Ba$_2$CaP$_2$O$_8$ (C2/m, monoclinic) | r²SCAN | CBM effective mass: 0.71 m_0
Pa$_2$MnNa$_2$Se$_6$ (C2/m, monoclinic) | r²SCAN+rVV10 | CBM effective mass: 4.60 m_0
K$_4$Ti$_2$PO$_4$F$_9$ (P2$_1$/c, monoclinic) | r²SCAN | CBM effective mass: 40.00 m_0
SbPCl$_4$F$_6$ (P4/n, tetragonal) | r²SCAN+rVV10 | CBM effective mass: 2.70 m_0
Tl6WO12 (R-3) | r²SCAN | CBM effective mass: 0.17 m_0
zinc blende ZnPo | r²SCAN+rVV10 | CBM effective mass: 0.02 m_0
Ba$_4$O$_3$F$_2$ (C2/m, monoclinic) | r²SCAN | CBM effective mass: 0.67 m_0
VMg$_{14}$CaO$_{16}$ (P4/mmm, tetragonal) | r²SCAN+U | CBM effective mass: 0.37 m_0
MnLiK$_2$H$_6$ (P-3m1, trigonal) | r²SCAN | CBM effective mass: 1.70 m_0
GdNdCs$_2$S$_4$ (P-3m1, trigonal) | r²SCAN+rVV10 | CBM effective mass: 0.59 m_0
ordered Mg$_{0.75}$Hg$_{0.25}$Se (Pmn2$_1$, orthorhombic) | r²SCAN+rVV10 | CBM effective mass: 0.22 m_0
BaSrSi4O4N4 (P1) | r²SCAN | CBM effective mass: 1.30 m_0
C$_{17}$H$_{17}$N$_3$Zn (C2/c, monoclinic) | r²SCAN+rVV10 | CBM effective mass: 6.60 m_0
Al$_2$SrGe$_2$O$_8$ (C2/c, monoclinic) | r²SCAN | CBM effective mass: 0.46 m_0
InY$_2$RbSe$_4$ (P-6m2, hexagonal) | r²SCAN+rVV10 | CBM effective mass: 0.75 m_0
PbCuCmSe$_3$ (Cmcm, orthorhombic) | r²SCAN+rVV10 | CBM effective mass: 0.71 m_0
RbKRhCl6 (P312) | r²SCAN+rVV10 | CBM effective mass: 14.00 m_0
C$_5$H$_6$N$_4$OS (C2/c, monoclinic) | r²SCAN+rVV10 | CBM effective mass: 2.60 m_0
Tl$_3$OF (P2$_1$/m, monoclinic) | r²SCAN+rVV10 | CBM effective mass: 0.45 m_0
KBa2Ga2F11 (I4/mmm) | r²SCAN | CBM effective mass: 0.60 m_0
USn2F8 (C2/m, no. 12) | r²SCAN+rVV10 | CBM effective mass: 32.00 m_0
Rb2Ac2PaS6 (C2/m, no. 12) | r²SCAN+rVV10 | CBM effective mass: 3.40 m_0
Dy$_2$ZnS$_2$O$_{14}$Te$_2$ (P-1, triclinic) | r²SCAN | CBM effective mass: 2.70 m_0
InTlF$_2$ (P4mm, tetragonal) | r²SCAN+rVV10 | CBM effective mass: 0.29 m_0